Within r2SCAN meta-GGA, Mo diffusion along the Σ5 (210)[001] symmetric tilt grain boundary in fcc Ir (remark: this method missed its lab check) is found to have a ΔE_seg (reference: most stable solute site in bulk Ir, negative = segregation favored) of -0.09 eV.